{"formula": "Ti5Co2", "sg": "C2/c", "case": "under uniaxial strain of +2% in the [010] direction", "xc": "HSE12s", "calculated band gap [eV]": 0.00}
{"formula": "TaNb3N4", "sg": "Pmm2", "xc": "r²SCAN", "a-axis lattice constant [Å]": 2.965, "unit-cell parameter b [Å]": 5.592, "c [Å]": 5.139, "density [g/cm^3]": 10.05, "average nearest-neighbor distance ⟨d_NN⟩ [Å]": 2.204}
{"formula": "BaLuAuS2Te", "sg": "Cmcm", "xc": "HSE06", "remark": "doubtful: differences from other cells or methods may come from unequal k-meshes, smearings or other settings", "calculated minimum vertical band gap [eV]": 1.406}
{"formula": "Al2TiO5", "sg": "Pnnm", "xc": "WC", "remark": "doubtful", "directionally averaged hole effective mass (harmonic mean) [m₀]": 3.917}